First-principles data

With r²SCAN, we obtain for N_O defect near the interface between amorphous HfO2 and the amorphous InGa3Zn2O8 beneath it (1.5 Å into the amorphous InGa3Zn2O8 from interface 1, at a site bonded to 2 Ga + 1 Hf) (remark: one site in one model; the glass itself may hold the carrier; includes a wider rearrangement of the stack; not converged with the cell's size; its depth differs with its charge; the same calculation in HSE06 missed its lab check) a +5/+4 trap level above the valence band edge of amorphous InGa3Zn2O8 of 1.37 eV.